Calculated properties

With HSE06 ΔSCF on r²SCAN+rVV10 geometries, we obtain for a surface Hf atom (bonded to 4 O and 2 F, and to F of the adsorbate; 3.4 Å below the adsorbate-free surface's top heavy atom) beside intact adsorbed WF6 on am-HfO2 with a surface F concentration of 6.7 at./nm² (adsorbed at an areal density of 0.84/nm²) (remark: its lab check passed, but had no case like this; one small patch, and a learned potential made the glass; the surface is metastable, as it has a lower form; its calibration, in a metal, may not carry over; a bond of the surface opens; less sure for a transition metal in a compound) a Hf 4f7/2 core ionization energy (relative to the vacuum level of the surface with no adsorbate, calibrated using one experimental peak) of 22.83 eV.